Computed values

Formula & Space group & Functional & Result \\
\hline
CsSc(SeO4)2 & P-3m1 & HSE06 & theoretical minimum direct energy gap 6.05 eV; ρ 3.31 g/cm³ \\
ZnPt(CN)$_{6}$ & Fm-3m & r2SCAN+rVV10 & cell volume per atom 21.0 A^3/atom \\
Ca$_{2}$CoO$_{4}$ & Pnma & HSE06 & total magnetic moment per atom 0.00 μB/atom \\
LuRu$_{2}$B$_{2}$ & Fddd & r²SCAN & cell volume per atom 13.9 A^3/atom \\
Li$_{3}$Fe(PO$_{4}$)$_{2}$ & C2/m & r2SCAN+U & maximum magnetic moment on an individual atom 4.05 μ_B; magnetisation μ$_{0M}$ 0.00 T; energy by which FM order is favored over the best competing order -10 meV per magnetic atom \\
Ca$_{5}$Al$_{2}$As$_{2}$S$_{5}$ & P3m1 & HSE06 & theoretical minimum direct energy gap 2.61 eV \\
CsPt$_{2}$ScTe$_{6}$ & P-31m & r2SCAN+rVV10 & theoretical band-gap energy 0.54 eV \\
FeCr3S6 & R3 & GGA-PBEsol & cell volume per atom 16.4 A^3/atom \\
Tl$_{4}$TeO$_{5}$ & P-1 & HSE06 & theoretical band-gap energy 2.36 eV \\
Na$_{2}$LiNiH$_{6}$ & Fm-3m & r²SCAN & H s-projected DOS at the Fermi energy 0.052 per eV per atom of any kind \\
Ba$_{2}$N & R-3m & vdW-DF3-opt2 & ρ 4.76 g/cm³; energy relative to competing phases -81 meV per atom; density of states at the Fermi level 0.76 per eV per atom \\
Si$_{2}$O$_{3}$Br$_{2}$ & C2 & rev-vdW-DF2 & total magnetic moment per atom 0.00 μB/atom \\